Computed values

We ran PET-MAD-S 1.6 (machine-learned potential) on vanadium monophosphide (VP) (P6_3/mmc) (started as wurtzite) and found that its total energy with respect to the NiAs structure type is 357.3 meV atom⁻¹. When chalcopyrite copper indium selenide (+1.6% biaxial strain in the (110) plane) is calculated with PBEsol+D3(BJ)+U, the computed electronic band gap is 0.00 eV. In experiments on unstrained CuInSe2 (chalcopyrite, I-42d), the band gap is 0.98 eV. We ran HSE on CoHfGe2 (P4/nmm) and found that its C44 is 108.3 GPa, its isotropic Poisson ratio (VRH) is 0.236, its aggregate compressional wave velocity VP is 5.145 km/s, its shear sound speed (polycrystalline) is 3.025 km/s and its ΘD (elastic) is 399.5 K. We ran HISS on Ti2ZrHfS8 (P3m1) (-3% uniaxial strain along [11-20]) and found that its computed direct gap Eg,dir is 1.503 eV. We ran HSE on PbZn2SeS3 (Cm) and found that its average Pb-site bond length (4 nearest neighbors) is 2.535 angstrom. We ran LDA on Ca8N2P2TeSe (Amm2) and found that its computed electronic band gap is 0.68 eV. When MnFe2Ge3 (Cmmm) is calculated with HSE03, the density of states N(E) averaged over approximately EF ± 0.2 eV is 0.332 states/eV per atom, the spin polarization near EF is -0.24 % and the highest spin magnetic moment among all atomic sites is 3.684 Bohr magnetons. When MgZrRh (P4/nmm) is calculated with PBEsol+DMFT, the maximum long-time d-shell magnetic moment in the paramagnetic phase is 0.031 Bohr magnetons, the largest unscreened (instantaneous) d-shell local moment is 1.129 Bohr magnetons and the quasiparticle mass renormalization is 1.031. When AlInTe3 (C2/m) is calculated with HSE06+D3(BJ) (remark: without LO-TO splitting), the highest phonon wavenumber at q = 0 (without LO–TO splitting) is 349 cm-1. We ran r²SCAN on Ta2NbV3AsP5 (Cm) and found that its average distance from Nb to its 6 nearest neighbors is 2.537 angstrom and its average distance from V to its 6 nearest neighbors is 2.440 angstrom. When B11 AuTi (P4/nmm) (+3.38% shear strain between [110] and [001]) is calculated with PET-OMat-S (machine-learned potential) (remark: without LO-TO splitting), the highest phonon wavenumber at q = 0 (without LO–TO splitting) is 280 cm-1. When Ca4PCl5 (C2/m) (-1% uniaxial strain along [100]) is calculated with GGA-PBEsol, the E_strain is 0.563 meV atom⁻¹ and the uniaxial stress σ (positive in tension) is -0.683 GPa. When TiAg5 (P4/mmm) is calculated with GGA-PBEsol, the average volume per atom is 16.6 A^3/atom. We ran MACE-MPA-0 (machine-learned potential) on NbTaCu2O6 (C2/m) and found that its B0 is 57 GPa. When Cu8Ag (I4/mmm) (+2.4% biaxial strain in the (001) plane) is calculated with PET-OMAD-S (machine-learned potential) (remark: without LO-TO splitting), the highest phonon wavenumber at q = 0 (without LO–TO splitting) is 249 cm-1. We ran SevenNet-0 (machine-learned potential) on RuNbK2O6 (Fm-3m) and found that its aggregate compressional wave velocity VP is 7.731 km/s, its shear sound speed (polycrystalline) is 4.274 km/s and its ΘD (elastic) is 606.5 K.